r2SCAN ΔSCF on HSE06 geometries run on HfO2/SiO2 on Si0.75Ge0.25(001) pseudomorphically strained to Si, O atom (bonded to 3 Si at 1.78 to 1.90 Å; 2.3 Å from the defect's centre; 1.8 Å into the amorphous SiO2 from the Si0.75Ge0.25/SiO2 interface at the channel's upper face) at a Si dangling bond (backed by one Ge, one O and one Si) with added O (charge +1; 0.2 Å into the Si0.75Ge0.25 from the Si0.75Ge0.25/SiO2 interface at the channel's upper face) in a stack (remark: atoms' shifts narrowly missed their lab check; one small model of the interface; the alloy is an ordered stand-in; the defect has rebonded away from its first site) finished: O 1s chemical shift relative to the same atom in the absence of the defect = 1.76 eV
LAK ΔSCF on r2SCAN geometries run on amorphous In-Ga-Zn oxide (In:Ga:Zn = 2:1:1), O atom (of a hydroxyl; neighbours Ga at 1.91 Å (which has 5 O), Zn at 2.15 Å (4 O); H at 0.977 Å; 0.98 Å from the defect) at interstitial H (charge -1; as a hydroxyl; nearest metals Ga at 2.4 Å, In at 2.5 Å, Ga at 2.7 Å, Zn at 2.7 Å and In at 2.7 Å) (remark: a learned potential made the glass; metals trap two of the electrons, and in HSE06 such forms are almost never as stable as charge +1; includes a lasting rearrangement of the glass; without the cell's charged background, about 0.2 eV higher per unit of positive charge) finished: O 1s binding energy relative to the average for oxygen in the defect-free film = 0.72 eV
r2SCAN ΔSCF on r2SCAN+rVV10 geometries run on α-cristobalite SiO2(101) with OSiMe3 and OH coverages of 2.4 and 2.4 nm⁻², O atom (in a molecule with no bond to the surface; bonded to C and Hf) of intact adsorbed Hf(MeCp)2Me(OMe), coverage 0.61 per nm² (remark: not checked against measurements; one of several forms of this termination) finished: core-level O 1s binding-energy shift (relative to O bonded to C and Hf in gaseous Hf(MeCp)2Me(OMe)) = -0.97 eV, initial-state part of the O 1s shift (relative to O bonded to C and Hf in gaseous Hf(MeCp)2Me(OMe)) = -0.17 eV, final-state (screening) part of the O 1s shift (relative to O bonded to C and Hf in gaseous Hf(MeCp)2Me(OMe)) = -0.80 eV
r2SCAN ΔSCF on HSE06 geometries run on bilayer of a-ZrO2 on top of a-SiO2, O atom (bonded to 1 Si at 1.63 Å and 2 Zr at 2.17 to 2.33 Å; 4.8 Å from the defect's centre; 0.1 Å into the amorphous ZrO2 from the interface) at an O vacancy (charge +2; 2.8 Å into the amorphous ZrO2 from the interface) in a stack (remark: atoms' shifts narrowly missed their lab check; one small model of the interface; includes a wider rearrangement of the stack; atoms move off their sites) finished: O 1s chemical shift relative to the same atom in the absence of the defect = 1.06 eV
CCSD(T) with a fixed core hole on r2SCAN+rVV10 geometries run on gaseous hydroxytrimethylsilane (SiMe3(OH)), O atom (bonded to H and Si), isolated molecule finished: oxygen 1s core-electron binding energy shift (ΔCEBE) from O bonded to 2 H in gaseous H2O = -1.63 eV
HSE06 ΔSCF on r2SCAN geometries run on amorphous ternary oxide containing indium and zinc in a mole ratio of 1 to 3, O atom (of a hydroxyl; neighbours Zn at 1.99 Å (which has 4 O), In at 2.35 Å (6 O), Zn at 2.42 Å (5 O); H at 0.968 Å; 0.97 Å from the defect) at interstitial H (charge -1; as a hydroxyl; nearest metals Zn at 2.4 Å, Zn at 2.7 Å, Zn at 2.7 Å, In at 2.8 Å and In at 2.9 Å) (remark: a learned potential made the glass; it may ionize in a larger cell; metals trap two of the electrons, and in HSE06 such forms are almost never as stable as charge +1; includes a lasting rearrangement of the glass; without the cell's charged background, about 0.2 eV higher per unit of positive charge) finished: O 1s binding energy relative to the average for oxygen in the defect-free film = 0.91 eV
HSE06 ΔSCF on r2SCAN geometries run on amorphous Ga2O3, O atom (of a hydroxyl; neighbours Ga at 1.96 Å (which has 5 O), Ga at 1.97 Å (6 O), Ga at 2.33 Å (5 O); H at 0.966 Å; 0.97 Å from the defect) at interstitial H (charge -1; as a hydroxyl; nearest metals Ga at 2.5 Å, Ga at 2.6 Å, Ga at 2.9 Å, Ga at 3.2 Å and Ga at 3.2 Å) (remark: a learned potential made the glass; it may ionize in a larger cell; metals trap two of the electrons; without the cell's charged background, about 0.2 eV higher per unit of positive charge) finished: O 1s binding energy relative to the average for oxygen in the defect-free film = 1.02 eV
PBEsol ΔSCF on HSE06 geometries run on amorphous HfO2 on amorphous InGa3Zn2O8, O atom (bonded to 3 Hf at 2.01 to 2.16 Å; 5.9 Å into the amorphous HfO2 from the interface) in a stack (remark: atoms' shifts narrowly missed their lab check; one small model of the interface) finished: O 1s binding energy shift relative to the average inside the amorphous HfO2 = 0.33 eV, initial-state contribution to the O 1s core-level shift relative to the mean line inside the amorphous HfO2 = 0.26 eV, O 1s final-state shift vs. the mean BE inside the a-HfO2 layer = 0.07 eV
r2SCAN ΔSCF on HSE06 geometries run on HfO2/SiO2 on Si(001), O atom (bonded to 2 Hf at 1.95 to 2.06 Å with an angle of 107°; 2.0 Å from the defect's centre; 3.1 Å into the amorphous HfO2 from the SiO2/HfO2 interface nearest the channel's upper face) at an O vacancy (charge +2; 4.5 Å into the amorphous HfO2 from the SiO2/HfO2 interface nearest the channel's upper face) in a stack (remark: atoms' shifts narrowly missed their lab check; one small model of the interface; includes a wider rearrangement of the stack; a final state kept from drawing electrons into an empty level; without the defect, a final state kept from drawing electrons into an empty level) finished: O 1s chemical shift relative to the same atom in the absence of the defect = -0.68 eV
r2SCAN ΔSCF on HSE06 geometries run on SiO2 on Si0.5Ge0.5(001) strained to Si, O atom (bonded to 2 Si at 1.62 Å with an angle of 128°; 2.5 Å from the defect's centre; 3.6 Å into the amorphous SiO2 from the interface) at interstitial H (charge 0; spin moment 1 μB; 1.8 Å into the amorphous SiO2 from the interface) in a stack (remark: atoms' shifts narrowly missed their lab check; one small model of the interface; the alloy is an ordered stand-in; the mean of any spin-split line) finished: core-level shift (CLS) of O 1s from its mean binding energy inside the pristine (defect-free) amorphous SiO2 = -0.40 eV
HSE06 ΔSCF on r2SCAN geometries run on amorphous ternary oxide containing indium and zinc in a mole ratio of 1 to 2, O atom (neighbours Zn at 1.91 Å (which has 4 O), Zn at 1.93 Å (4 O), In at 2.15 Å (5 O); 3.14 Å from the defect) at an O vacancy (charge +2; the missing O was bonded to 1 In and 3 Zn; nearest metals Zn at 2.5 Å, In at 2.8 Å, Zn at 2.9 Å, Zn at 3.0 Å and Zn at 3.1 Å) (remark: not checked against measurements; a learned potential made the glass; without the cell's charged background, about 0.2 eV higher per unit of positive charge) finished: O 1s binding energy relative to the average for oxygen in the defect-free film = -0.30 eV
HSE06 ΔSCF on r2SCAN geometries run on amorphous phase of In-Ga-Zn-O with 1:4:1 cation stoichiometry, O atom (of a hydroxyl; neighbours Ga at 1.93 Å (which has 5 O), Zn at 1.99 Å (3 O), In at 2.45 Å (5 O); H at 0.999 Å; 1.0 Å from the defect) at interstitial H (charge -1; as a hydroxyl; nearest metals Ga at 2.4 Å, Zn at 2.5 Å, Ga at 2.8 Å, In at 2.8 Å and Zn at 3.0 Å) (remark: a learned potential made the glass; metals trap two of the electrons, and in HSE06 such forms are almost never as stable as charge +1; without the cell's charged background, about 0.2 eV higher per unit of positive charge) finished: O 1s binding energy relative to the average for oxygen in the defect-free film = 0.61 eV
PBEsol ΔSCF on HSE06 geometries run on bilayer of a-HfO2 on top of a-Al2O3, O atom (bonded to 2 Al at 1.70 to 1.76 Å with an angle of 145°; 4.4 Å from the defect's centre; 5.5 Å into the amorphous Al2O3 from the other interface) at an O vacancy (charge 0; 4.2 Å into the amorphous Al2O3 from the interface) in a stack (remark: atoms' shifts narrowly missed their lab check; one small model of the interface; not converged with the cell's size) finished: O 1s chemical shift relative to the same atom in the absence of the defect = 0.15 eV, O 1s ΔBE, initial-state part (with defect minus without, same atom) = 0.15 eV
PBEsol ΔSCF on r2SCAN+rVV10 geometries run on pristine rhodium (111) substrate, O atom (bonded to C and Ti, and to Rh of the surface; one of 3 alike) of intact adsorbed Ti(OMe)4, coverage 1.01 per nm² (remark: not checked against measurements) finished: core-level O 1s binding-energy shift (relative to O bonded to C and Ti in gaseous Ti(OMe)4, after adding the adsorbate-free surface's work function) = -0.77 eV
PBEsol ΔSCF on r2SCAN geometries run on monoclinic zirconium oxide, substitutional gallium on the zirconium site neighboring substitutional aluminum on the zirconium site (Ga_Zr–Al_Zr), charge -2, atom: O with 1 Al at 1.92 Å and 2 Zr at 2.13 to 2.17 Å, 1.9 Å from the defect (remark: such values missed their lab check) finished: O 1s core-level shift relative to the same site in the perfect crystal = -0.87 eV, O 1s core-level shift with respect to the site-averaged pristine bulk value = -0.65 eV
r2SCAN ΔSCF run on amorphous phase of In-Ga-Zn-O with 3:1:1 cation stoichiometry, O atom (neighbours Zn at 2.02 Å (which has 5 O), In at 2.18 Å (6 O), In at 2.25 Å (6 O), In at 2.25 Å (6 O)), defect-free, quenched sample 7 (remark: not checked against measurements; a learned potential made the glass) finished: O 1s binding energy relative to the average for oxygen in the defect-free film = -0.29 eV
LAK ΔSCF on r2SCAN geometries run on amorphous In-Ga-Zn oxide (In:Ga:Zn = 3:2:1), O atom (neighbours Ga at 1.84 Å (which has 4 O), In at 2.12 Å (5 O), In at 2.21 Å (6 O); 2.47 Å from the defect) at an O vacancy (charge 0; the missing O was bonded to 2 In and 2 Ga; nearest metals Ga at 1.7 Å, Ga at 1.8 Å, In at 2.0 Å, In at 2.4 Å and In at 3.5 Å) (remark: not checked against measurements; a learned potential made the glass; includes a lasting rearrangement of the glass) finished: O 1s binding energy relative to the average for oxygen in the defect-free film = 0.46 eV
HSE06 ΔSCF on r2SCAN geometries run on GaAs (gallium(III) arsenide), substitutional oxygen on the arsenic site neighboring a gallium antisite on the arsenic site (O_As–Ga_As), charge +1, atom: O with 3 Ga at 1.98 to 2.01 Å, part of the defect (remark: such values missed their lab check; the ground state's spin is unsure; one k-point can split like atoms by about 0.3 eV) finished: O 1s XPS chemical shift vs. O on the As site (q = +1) = -0.09 eV
r2SCAN ΔSCF on r2SCAN+rVV10 geometries run on InP(110) (clean surface), O atom (in O3Ru; bonded to Ru, and to In of the surface) of reacted RuO4 (split into O3Ru (on In and P) and O (on In and P)), coverage 0.68 per nm² (remark: not checked against measurements; other products may be lower; less sure, as electrons probably drifted into a level that the hole pulls down) finished: ΔBE(O 1s) vs. O bonded to Ru in RuO4(g) = -4.25 eV, O 1s core-level shift minus its initial-state part, relative to O bonded to Ru in gas-phase RuO4 = -2.73 eV
r2SCAN ΔSCF run on amorphous phase of In-Ga-Zn-O with 1:1:2 cation stoichiometry, O atom (neighbours Ga at 1.88 Å (which has 5 O), In at 2.04 Å (5 O), In at 2.18 Å (4 O); 3.87 Å from the defect) at an O vacancy with one H 3.1 Å away (charge -1; as H on metal; the missing O was bonded to 1 In, 1 Ga and 2 Zn; the metals nearest to the vacant site are In at 1.7 Å, In at 2.1 Å, Zn at 2.2 Å, Ga at 2.7 Å and Zn at 3.2 Å) (remark: not checked against measurements; a learned potential made the glass; metals trap two of the electrons, and in HSE06 such forms are almost never as stable as charge +1; includes a lasting rearrangement of the glass; without the cell's charged background, about 0.2 eV higher per unit of positive charge) finished: O 1s binding energy relative to the average for oxygen in the defect-free film = -0.46 eV
LAK ΔSCF on r2SCAN geometries run on amorphous ternary oxide containing indium and gallium in a mole ratio of 1 to 1, O atom (neighbours Ga at 1.82 Å (which has 4 O), Ga at 1.86 Å (5 O), In at 2.09 Å (5 O)), defect-free, quenched sample 6 (remark: not checked against measurements; a learned potential made the glass) finished: O 1s binding energy relative to the average for oxygen in the defect-free film = 0.45 eV
HSE06 ΔSCF on HSE06+D3(BJ) geometries run on HfO2 (amorphous) on WSe2 (monolayer), O atom (bonded to 3 Hf at 2.03 to 2.18 Å; 2.7 Å from the defect's centre; 6.3 Å into the amorphous HfO2 from the other interface) at interstitial H (charge -1; 6.6 Å into the amorphous HfO2 from the interface) in a stack (remark: atoms' shifts narrowly missed their lab check; one small model of the interface; includes a wider rearrangement of the stack) finished: O 1s chemical shift relative to the same atom in the absence of the defect = -0.10 eV
r2SCAN ΔSCF on HSE06 geometries run on ZrO2/SiO2 on Si(001), O atom (bonded to 2 Si at 1.64 Å with an angle of 149°; 1.6 Å from the defect's centre; at the Si/SiO2 interface at the channel's lower face) at a Si dangling bond (backed by two Si and one O) (charge 0; spin moment 1 μB; 0.5 Å into the Si from the Si/SiO2 interface at the channel's lower face) in a stack (remark: atoms' shifts narrowly missed their lab check; one small model of the interface; the mean of any spin-split line) finished: O 1s BE shift vs. the mean BE inside defect-free a-SiO2 on the channel's top surface = -1.24 eV
r2SCAN ΔSCF run on amorphous Ga-Zn oxide (Ga:Zn = 1:5), O atom (neighbours Ga at 1.95 Å (which has 3 O), Zn at 1.96 Å (4 O), Ga at 1.96 Å (5 O), Zn at 2.07 Å (4 O); 3.03 Å from the defect) at an O vacancy with one H 2.8 Å away (charge -1; as H on metal; the missing O was bonded to 1 Ga and 2 Zn; the metals nearest to the vacant site are Zn at 1.5 Å, Ga at 1.6 Å, Zn at 1.9 Å, Zn at 3.2 Å and Zn at 3.5 Å) (remark: not checked against measurements; a learned potential made the glass; metals trap two of the electrons, and in HSE06 such forms are almost never as stable as charge +1; without the cell's charged background, about 0.2 eV higher per unit of positive charge) finished: O 1s binding energy relative to the average for oxygen in the defect-free film = 0.40 eV
PBEsol ΔSCF on HSE06 geometries run on amorphous SiO2 on β-Ga2O3(-201), O atom (bonded to 3 Ga at 1.89 to 1.93 Å; 3.0 Å from the defect's centre; 1.4 Å into the β-Ga2O3 from the interface) at interstitial H (charge -1; 1.1 Å into the β-Ga2O3 from the interface) in a stack (remark: atoms' shifts narrowly missed their lab check; one small model of the interface; includes a wider rearrangement of the stack; a lower structure may be missing) finished: O 1s binding-energy shift (ΔE_B) with respect to the average line in the β-Ga2O3 without the defect = -1.12 eV, initial-state part of the O 1s shift (relative to the mean line inside the β-Ga2O3 without the defect) = -1.09 eV, final-state (screening) part of the O 1s shift (relative to the mean line inside the β-Ga2O3 without the defect) = -0.03 eV
PBEsol ΔSCF on HSE06 geometries run on bilayer of a-HfO2 on top of a-SiO2, O atom (bonded to 3 Hf at 2.06 to 2.12 Å; 3.6 Å from the defect's centre; 2.0 Å into the amorphous HfO2 from the interface) at an O vacancy with added H (charge +1; at the interface) in a stack (remark: atoms' shifts narrowly missed their lab check; one small model of the interface) finished: core-level shift (CLS) of O 1s from its mean binding energy inside the pristine (defect-free) amorphous HfO2 = 0.36 eV, initial-state component of the O 1s binding-energy shift, referenced to the average peak position inside the pristine a-HfO2 = 0.31 eV, core-hole relaxation contribution to the O 1s chemical shift vs. the defect-free a-HfO2 interior average = 0.05 eV
HSE06 ΔSCF on r2SCAN geometries run on amorphous In-Zn oxide (In:Zn = 5:1), O atom (neighbours In at 2.07 Å (which has 5 O), In at 2.13 Å (5 O), In at 2.13 Å (5 O), In at 2.22 Å (5 O)), defect-free, quenched sample 7 (remark: not checked against measurements; a learned potential made the glass) finished: O 1s binding energy relative to the average for oxygen in the defect-free film = 0.38 eV
HSE06 ΔSCF run on SiO2 on Si3N4, added O atom (bonded to 2 Si at 1.61 to 1.63 Å with an angle of 123°; 0.5 Å into the amorphous Si3N4 from the interface) at interstitial O (charge 0; 0.5 Å into the amorphous Si3N4 from the interface) in a stack (remark: atoms' shifts narrowly missed their lab check; one small model of the interface; includes this model's interface dipole) finished: core-level shift (CLS) of O 1s from its mean binding energy inside the pristine (defect-free) amorphous SiO2 = -0.72 eV
HSE06 ΔSCF run on bilayer of a-HfO2 on top of a-In2O3, O atom (bonded to 3 In at 2.04 to 2.30 Å; 3.7 Å from the defect's centre; 4.1 Å into the amorphous In2O3 from the interface) at an O vacancy with 2 N in place of 2 O beside it (charge +3; spin moment 1 μB; 1.0 Å into the amorphous In2O3 from the interface) in a stack (remark: atoms' shifts narrowly missed their lab check; one small model of the interface; the mean of any spin-split line; includes a wider rearrangement of the stack; an unsure alignment; atoms move off their sites; the defect has rebonded away from its first site) finished: O 1s chemical shift relative to the same atom in the absence of the defect = 0.33 eV
r2SCAN ΔSCF run on amorphous ternary oxide containing gallium and zinc in a mole ratio of 2 to 1, O atom (of those within 4 Å) whose 1s level changes most at an O vacancy (charge 0) (remark: not checked against measurements; a learned potential made the glass; some sites include a lasting rearrangement of the glass) finished: avg. ΔBE(O 1s) (32 sites, vs. mean O BE of the defect-free film) = -0.15 eV, O 1s chemical shift with respect to the average O 1s binding energy in the defect-free film, lowest of 32 sites = -1.33 eV, O 1s core-level binding energy shift relative to the O average in the defect-free film (maximum over 32 sites) = 0.84 eV, intersite spread in the chemical shift of the O 1s photoelectron binding energy (1σ, 32 sites) = 0.53 eV, O 1s XPS binding energy shift from the oxygen average of the defect-free film, mean of the 11 sites coordinated to 2 Ga and 1 Zn = -0.29 eV, ΔE_B(O 1s) relative to the O average in the defect-free film (mean of the 13 sites coordinated to 3 Ga) = 0.05 eV
HSE06 ΔSCF on r2SCAN+rVV10 geometries run on hydroxylated anatase TiO2(001), with 4.7 terminal OH per nm², O atom (in Br2HOTi; bonded to H and Ti, and to Ti of the surface) of the adsorbed product of the step O-TiBr3* + H2O → O-TiBr2(OH)* + HBr (earlier: TiBr4 binds at O-H and loses Br as HBr), coverage 0.78 per nm² (remark: not checked against measurements; the real surface's full reconstruction is left out; the product may have lower forms) finished: oxygen 1s core-electron binding energy shift (ΔCEBE) from O bonded to 2 H in gaseous H2O = -2.51 eV
LAK ΔSCF on r2SCAN geometries run on amorphous phase of In-Ga-Zn-O with 1:2:1 cation stoichiometry, O atom (neighbours Ga at 1.89 Å (which has 4 O), Ga at 1.93 Å (4 O), Zn at 2.04 Å (4 O), Zn at 2.12 Å (4 O); 2.56 Å from the defect) at an O vacancy holding one H (charge +1; as H on metal; the missing O was bonded to 2 Ga and 1 Zn; nearest metals Ga at 1.7 Å, Zn at 2.2 Å, Ga at 2.9 Å, Ga at 3.0 Å and Zn at 3.3 Å) (remark: not checked against measurements; a learned potential made the glass; includes a lasting rearrangement of the glass; without the cell's charged background, about 0.2 eV higher per unit of positive charge) finished: O 1s binding energy relative to the average for oxygen in the defect-free film = 1.12 eV